Simulation summary

When In2PAs (P3m1) is calculated with GFN1-xTB (tight binding), the VRH shear modulus G is 19.69 GPa, the modulus of elasticity (Hill average) is 53.27 GPa, the single-crystal elastic constant C11 is 88.47 GPa, the single-crystal elastic constant C12 is 48.53 GPa, the single-crystal elastic constant C13 is 40.45 GPa and the single-crystal elastic constant C33 is 109.1 GPa.